Calculations on the etch step (*Si)2(*SiF)SiF + F(g) → (*Si)2SiF2 + *SiF• (F• breaking the Si-Si dimer bond; biaxially strained by +2%) on Si(100)-(2×1):F with one F on each dimer atom (1.23 nm² surface cell) with r²SCAN+rVV10 yield a ΔE_ZPE for the reaction, from isolated reactants to product of 0.06 eV.

With r²SCAN+rVV10, we obtain for the reaction O-Mn(C5H5)* + H2O + H2O → O-Mn(OH)* + CpH + H2O (co-reactant's ligand exchange; following O-H* + MnCp2 → O-Mn(C5H5)* + CpH; the grafted Mn is bonded to one O and one OH of the surface) on α-cristobalite SiO2(101) with single silanols (one OH per surface Si) at 4.9 per nm² (1.63 nm² surface cell) (remark: a second program differs on some of this step's energies; the reference surface isn't in its lowest form; the reference surface relaxed to a lower form) a zero-point energy correction to the reaction energy from the separated reactants to the separated products of 0.03 eV.

With r²SCAN+rVV10, we obtain for the etch step (*N)SiF3 + HCl(g) → *NH + SiClF3(g) (HCl breaking the last Si-N back bond; once the site has reacted with 2 HF; the site also has a dative bond to *NH2) on NH2/NH-terminated β-Si3N4(10-10) (4.5 NH2/nm², 4.5 NH/nm²) (1.32 nm² surface cell) a zero-point energy correction to the reaction energy from separated reactants to separated products of 0.06 eV.

Calculations on the etch step F2(g) → F (on a further Ge) + F (on the site's own Ge), with none of the surface's bonds parted, though Ge-Ge is stretched to 3.0 Å (the first reaction of F2 near the Ge-Ge back bond of (*Ge)2(*GeH)GeH) on H-terminated Ge(100)-(2×1) (one H per dimer atom) (1.28 nm² surface cell) with r²SCAN+rVV10 yield a ΔZPE_rxn (separated reactants → product) of 0.03 eV.

Calculations on the etch step *NH + HF(g) → F (held as an anion, near the surface but with no covalent bond to it) + *NH-H (HF splitting its H-F bond) on GaN(10-10), with one NH2 on each top Ga and one H on each top N (0.99 nm² cell) with r²SCAN+rVV10 (remark: other bonds change too) yield a ΔZPE_rxn (separated reactants → product) of 0.09 eV.